Simulation summary

Calculations on BaPtO3 (Pm-3m) with vdW-DF3-opt2 (remark: the crystal is unstable) yield an energy cost of O2 loss of -1.94 eV per molecule. Calculations on KBa2OsO6 (#14) with r2SCAN (remark: the crystal is unstable) yield an energy cost of O2 loss of 3.12 eV per molecule. With r2SCAN+rVV10, we obtain for NaNi3O6 (C2/m) (species: O2) an energy cost of O2 loss of 0.86 eV per molecule and a first-stage gravimetric O2 release capacity of 2.7 %. Calculations on TlBO3 (R-3c) with r2SCAN yield an energy cost of O2 loss of 1.11 eV per molecule and a first-stage gravimetric O2 release capacity of 3.0 %. Calculations on orthorhombic EuNiO3 perovskite with r2SCAN yield an energy cost of O2 loss of 2.66 eV per molecule and a first-stage gravimetric O2 release capacity of 3.1 %. With r2SCAN, we obtain for Ba2BiNbO6 (R-3) (remark: the crystal is unstable) an energy cost of O2 loss of 3.73 eV per molecule. Calculations on Ra3BaCo4O12 (#187) with r2SCAN+U (remark: the crystal is unstable) yield an energy cost of O2 loss of 2.49 eV per molecule. Calculations on double perovskite Ba2LuOsO6 with r2SCAN yield an energy cost of O2 loss of 5.62 eV per molecule and a first-stage gravimetric O2 release capacity of 5.4 %.